Calculated properties

| formula | symmetry | case | theory | remark | result |
|---|---|---|---|---|---|
| amorphous oxide of Ga and Zn in the atomic ratio 1:5 | - | O atom (bonded to 1 Ga and 3 Zn; 3.39 Å from the defect) at an O vacancy (charge +2; the missing O was bonded to 1 Ga and 3 Zn; nearest metals Zn at 2.3 Å, Zn at 2.4 Å, Zn at 2.5 Å, Ga at 3.1 Å and Zn at 3.4 Å) | HSE06 on r²SCAN geometries | such values missed their lab check; a learned potential made the glass; includes a lasting rearrangement of the glass | quadrupole coupling C_Q of ¹⁷O 1.86 MHz |
| W(CO)₆ on a fluorinated bixbyite In₂O₃(111) slab with 3.4 F in bridging sites per nm² | - | intact molecule, surface coverage 0.56 nm^-2 | HSE06-D3//r²SCAN+rVV10 | not checked against measurements | adsorption energy (negative if bound) -0.81 eV |
| wurtzite ZnO | P63mc | N on O's site next to interstitial H, net spin 1 μB at charge +3 and 0 μB at charge +2 | DD-r²SCAN | one charge is never the lowest (negative U); the pair isn't bound at some charges; such values missed their lab check | emission width at 0 K (electron capture at charge +3) 0.54 eV |
| GaAlAs₂:Zn (P-4m2, [Zn] = 3.4×10²⁰ cm⁻³, 3.12% of Ga sites) | - | ordered alloy host, periodically repeated neutral impurities of -42m point symmetry, r2SCAN lattice of the dopant-free host | r²SCAN | not checked against measurements | mean nearest-neighbor distance of Zn 2.446 Å; displacement of Zn from the lattice site 0.00 Å; mean nearest-neighbor distance of the replaced atom in the undoped host 2.460 Å |
| O vacancy with 2 N in place of 2 O beside it near the interface of Al2O3 on Si(001) | - | 0.2 Å deep in a-Al₂O₃ from interface 1 (top (001) surface of Si) | HSE | one site in one model; its rebonding leaves an atom further out short of a bond; this method missed its lab check | isotropic Si-29 hyperfine coupling of the atom with the most spin (charge state -1) -265.0 MHz |
| an O vacancy in amorphous In-Ga-Zn oxide (In:Ga:Zn = 1:3:6) | - | 32 sampled sites that can trap electrons, Fermi level at the conduction band minimum | r²SCAN | a learned potential made the glass; not checked against measurements | share of sites whose stable charge is 0 28 % |
| fluorinated α-Al₂O₃(0001) with 10.2×10¹⁴ F/cm² | - | ligand transfer F* + BCl3 → Cl* + BFCl2, which hands Cl to a top Al atom (originally bonded to 2 O and 2 F), A = 1.37 nm² per surface cell | RPBE//r²SCAN+rVV10 | r2SCAN+rVV10 missed its lab check on barriers; a lower path may exist; a more strongly bound state lies off this path; the starting site has a lower form | overall barrier (largest rise from any state to a later one, desorption included) 0.53 eV |
| O atom transfer from adsorbed CH₃N(CH₃)CH₂C(CH₃)O to the Al-terminated Ni₂Al₃(101̄1) surface, leaving CH₃CCH₂N(CH₃)CH₃* | - | - | harmonic transition-state theory on optB88-vdW//rev-vdW-DF2 | the same calculation in rev-vdW-DF2 missed its lab check on barriers; the barrier may be far too high, as the path may not begin at the reactant's lowest pose | log10 of the forward rate constant in s⁻¹ (200 °C) 4.1; log10 of the forward rate constant in s⁻¹ (300 °C) 5.8; log10 of the forward rate constant in s⁻¹ (400 °C) 6.9; log10 of the backward rate constant in s⁻¹ (300 °C, per site at unit coverages) -7.5; log10 of the reaction probability per collision from the gas (300 °C) 0.0 |
| [Pd(C₃H₂O₄)₂]2− in water | - | square planar, singlet, ligand bound by 4 carboxyl O; ligand, in any protonation state: malonate | ωB97M-V/SMD//B3LYP-D4 with no outer waters | - | intrinsic atomic orbital charge on Pd 0.97 e; mean intrinsic atomic orbital charge per malonate ligand -1.48 e |
| amorphous oxide of In and Zn in the atomic ratio 1:1 | - | In atom (neighbours O at 2.04, 2.04, 2.10, 2.20 and 2.59 Å; nearest metal Zn at 3.00 Å; 2.74 Å from the defect) at an O vacancy (charge +2; the missing O was bonded to 4 In; nearest metals In at 2.6 Å, In at 2.7 Å, In at 2.7 Å, In at 2.8 Å and Zn at 3.4 Å) | LAK on r²SCAN geometries | such values missed their lab check, which had only other elements; a learned potential made the glass; includes a lasting rearrangement of the glass | quadrupole coupling C_Q of ¹¹⁵In 299 MHz; field-gradient asymmetry η 0.46 |
| 4H-SiC | #186 | Mg_Si–P_C center, 4H polytype, charge 0, Cs but nearly C3v symmetry, local vibrational mode: the highest of 4, mostly of atoms other than the defect's Mg | r²SCAN | may lie within the host's longitudinal optical band | harmonic wavenumber 970 cm-1 |
| a-As₂Se₃ | - | one CO2 molecule | PBE0-D3(BJ) on r²SCAN+rVV10 geometries | not checked against measurements; a learned potential made the glass; in some cells a lower path may be missing, or the top is approximate, as no saddle converged | barrier to permeation (highest point of the easiest path through the glass, relative to the free gas, median over 5 cells) 0.82 eV; barrier to diffusion (highest point of the easiest path through the glass, relative to the lowest site, median over 5 cells) 1.03 eV |